Simulation summary

* Gd₄Ga₂O₉ (001) [P2₁/c]: r2SCAN surface energy σ 1.12 J/m²
* Ti₄WIr₃ (100) [I4/mmm]: r2SCAN surface energy σ 2.42 J/m²
* η-Hf3N2 [R-3m], (01-15) surface: r2SCAN surface energy σ 1.81 J/m²
* Ra2BaO3 [P-3m1], (10-13) surface: r2SCAN surface energy σ 0.48 J/m²
* Cd₄ZnS₅ (100) [Cmc2₁]: r2SCAN surface energy σ 0.44 J/m²
* calcium-ferrite-type CaGa₂O₄ (011): r2SCAN surface energy σ 1.50 J/m²
* Hf₃NbC₂N₂ (011̄5) [R3̄m]: r2SCAN surface energy σ 2.14 J/m²
* V₃Zn (321) [Pm3̄n]: PBEsol surface energy σ 2.60 J/m²
* Zr₃Co₈Ga (011̄2) [R3m]: r2SCAN surface energy σ 2.29 J/m²
* rutile SnO2 [P42/mnm], (110) surface: r2SCAN surface energy σ 1.35 J/m²
* Y₃Sb₅O₁₂ (411) [I4̄3m]: r2SCAN (remark: perhaps lowered by a distortion) surface energy σ 0.93 J/m²
* MgCd₃Te₄ (100) [Amm2]: r2SCAN surface energy σ 0.30 J/m²
* Sc3TaRu4 [Im-3m], (110) surface: r2SCAN surface energy σ 2.34 J/m²
* BaCuTeF (101) [P4/nmm]: r2SCAN surface energy σ 0.40 J/m²
* tetragonal TlSe (100): r2SCAN surface energy σ 0.20 J/m²
* Gd₂CuO₄ (105) [I4/mmm]: r2SCAN (remark: may be polar) surface energy σ 1.12 J/m²
* TaNb₄C₄ (001) [C2/m]: r2SCAN+rVV10 surface energy σ 2.70 J/m²
* CaMoN3 [C2/m], (111) surface: r2SCAN surface energy σ 0.84 J/m²
* BaMg₁₁Au (111) [C2/m]: r2SCAN surface energy σ 0.72 J/m²
* Sc₂Co₃Cu (101̄7) [R3̄m]: r2SCAN surface energy σ 1.99 J/m²
* CdInAlSe₄ (100) [I4̄]: r2SCAN+rVV10 surface energy σ 0.61 J/m²
* Ti₄SiC₂ (0001) [P6₃/mmc]: r2SCAN surface energy σ 2.01 J/m²
* NaNiB₃O₇ (201) [Cmme], without spin polarization: r2SCAN+U surface energy σ 0.78 J/m²
* La2Rh6B [Fm-3m], (331) surface: r2SCAN surface energy σ 1.69 J/m²
* NiIn₄Sn₄ (130) [Cmmm], without spin polarization: r2SCAN+rVV10 (remark: perhaps lowered by a distortion) surface energy σ 0.54 J/m²
* Zr₆N (202̄1) [P3̄1m]: r2SCAN surface energy σ 1.93 J/m²
* Sc₃Fe (041) [Cmcm]: r2SCAN surface energy σ 1.23 J/m²
* Sc2Pd3Ga [P-3m1], (0001) surface: r2SCAN surface energy σ 1.41 J/m²
* LaTeCl (102) [Pnma]: r2SCAN+rVV10 surface energy σ 0.66 J/m²
* Rb2GeSe3 [C2/m], (20-1) surface: r2SCAN+rVV10 surface energy σ 0.26 J/m²
* DyMnFe (103) [Imma]: r2SCAN surface energy σ 1.51 J/m²
* Mg₂SeS (112̄0) [R3m]: r2SCAN+rVV10 surface energy σ 0.67 J/m²